DFT results

According to r2SCAN+D4, P3O4F5 in P1, #1 has a mean atomic volume of 14 Å³/atom.
At the r²SCAN level, the Zr-Fe-Ni compound ZrFeNi4 in F-43m, #216 shows a mean atomic volume of 13 Å³/atom.